DFT results

cobalt interfacial diffusion at the coincidence-lattice interface of Ru(0001) against N-terminated TiN(111) (coincidence-site match of 16:13 surface cells, θ = 13.9°, TiN strain 0.3%, 0.3%) was studied in r2SCAN (remark: this method missed its lab check; an idealized interface), where its energy of the substitutional Co above the most stable state of Co there equals 0.00 eV, its energy of the pair of substitutional Co and a vacancy on Ru sites above the most stable state of Co there equals 0.80 eV and its energy of the Co interstitial or interstitialcy above the most stable state of Co there equals 2.52 eV.
Co migration in bulk fcc Rh was studied in RPBE (remark: the same calculation in r2SCAN missed its lab check), where its energy of the substitutional Co above the most stable state of Co there equals 0.00 eV and its energy of the pair of substitutional Co and a vacancy on Rh sites above the most stable state of Co there equals 1.69 eV.